Calculated properties

Within hybrid DFT (HSE06), WMnAl2O8 (space group Cmmm) is found to have a magnetic moment of 0.25 μB per atom.

Within DFT-PBEsol, intermetallic Mg$_3$Ir$_2$RhGa$_3$ (space group #189) (remark: without LO-TO splitting) is found to have a top zone-centre optical mode of 303 cm^-1.